Formula & Symmetry & Functional & Phonon-limited resistivity at 300 K [μΩ cm] \\
\hline
TiNiSi & C2/m & GGA-PBEsol & 46.2 \\